Compound	Symmetry	Functional	Theoretical band gap [eV]	observed
GaInLi$_2$S$_4$	I$\bar{4}$	HSEsol	3.7	-
Cu2Te	Fm-3m	rev-vdW-DF2	0.0	Cu2Te (phase not stated): optical gap 1.08 eV